Calculated properties

When the (100) surface plane of BaMgPtGe2 in I-4m2 (8.8 Å film) is calculated with LDA, the density of states within about 0.2 eV of the Fermi level is 0.508 states/eV per atom.
When the (001) surface plane of IrPt8 in I4/mmm (5.8 Å film) is calculated with HSE06, the density of states within about 0.2 eV of the Fermi level is 0.930 states/eV per atom.
We ran HSE06 on a film with its surfaces parallel to the (001) planes of Hf2Zn3 (about 8 Å thick) and found that its density of states within about 0.2 eV of the Fermi level is 0.766 states/eV per atom.
When the (010) surface plane of MoPt5 in Cmmm (11.8 Å film) is calculated with r2SCAN, the density of states within about 0.2 eV of the Fermi level is 1.213 states/eV per atom.
When the (101) surface of UCuSb2 in P4/nmm (7.8 Å film) is calculated with BEEF-vdW, the density of states within about 0.2 eV of the Fermi level is 1.267 states/eV per atom, the spin polarisation near the Fermi level is 69.90 % and the largest spin moment on one atom is 2.540 μB.
When the (110) surface plane of TaRu3Al2 in P4/mmm (6.5 Å film) is calculated with r2SCAN+SOC (remark: doubtful), the density of states within about 0.2 eV of the Fermi level is 0.866 states/eV per atom.
When the (101) surface plane of Nb4VGa3 in I4/mcm (6.7 Å film) is calculated with HSE06, the density of states within about 0.2 eV of the Fermi level is 0.522 states/eV per atom.
When the (100) surface plane of LaZrTe3 in C2/m (12.6 Å film) is calculated with HSE06, the density of states within about 0.2 eV of the Fermi level is 0.549 states/eV per atom.